DFT results

Calculations on Al8Ge10Tc9 [Pmm2, no. 25] with r²SCAN yield a volume of 14.2 Å³/atom.